Calculated properties

We ran PBEsol+DMFT on Mn-site Na (next to 4 Co and 4 Mn) in Mn2CoAl (F-43m) (sublattice concentration 1/16) and found that its largest local d moment surviving at long times in the paramagnet is 3.267 μ_B and its largest unscreened (instantaneous) d-shell local moment is 3.495 μ_B.